Calculated properties

| Crystal | Symmetry | System | Functional | Remark | Prefactor A of the repulsive energy per unit length A/w² between steps a distance w apart [meV Å] |
|---|---|---|---|---|---|
| Ni | Fm-3m, cubic | B-steps, running along a close-packed direction with triangular microfacets, on the (111) surface, single-layer height, without reconstruction | RPBE on rescaled PBEsol geometries | not checked against measurements; fitted to a few narrow terraces | 95 |